Calculated properties

Within PBEsol on HSE06 geometries, Mn on Ga's site next to P on N's site in wurtzite GaN (space group P63mc) (charge +1, spin 3/2, about Cs symmetry, nucleus: Ga with 4 N at 1.92 to 1.98 Å, 2.89 Å from the atom with the most spin, mean of 2 alike) (remark: the sign means little, as η is near 1) is found to have a ⁶⁹Ga quadrupolar coupling constant CQ of 14.8 MHz.
Within r2SCAN on HSE06 geometries, a substitutional Nb impurity at the Ga site (Nb_Ga) in monoclinic gallium oxide (charge +1, spin 1/2, on the Ga site with 6 O at a mean 2.00 Å, about Cs symmetry, nucleus: Ga with 4 O at 1.82 to 1.90 Å, 3.38 Å from the atom with the most spin) is found to have a ⁶⁹Ga quadrupolar coupling constant CQ of 20.7 MHz and a Voronoi atomic spin population ρ of 0.001 electrons.
The Al-Li pair (Al_Zn–Li_Zn) in monoclinic IGZO (space group P2/m) (Ga and Zn ordered in rows, charge +1, spin 1/2, about C1 symmetry, nucleus: Ga with 4 O at 1.84 to 1.89 Å, 2.63 Å from the atom with the most spin) was studied in r2SCAN on HSE06 geometries, where its ⁶⁹Ga quadrupolar coupling constant CQ equals -8.26 MHz and its Voronoi atomic spin population ρ equals -0.005 electrons.